Computed values

## w-Ga0.75Sc0.25N:B with B at 16.7% of cation sites, fully relaxed, one Ga28Sc12B8N48 SQS, uniform switching through the layered hexagonal (P6_3/mmc) structure
LDA results
remark: the same calculation in r2SCAN+rVV10 missed its lab check; real films switch at far lower fields
forward intrinsic coercive field (maximum-slope estimate from the switching path): 29.0 MV/cm
backward-switching intrinsic Ec, from the steepest gradient of the energy–polarization path: 25.9 MV/cm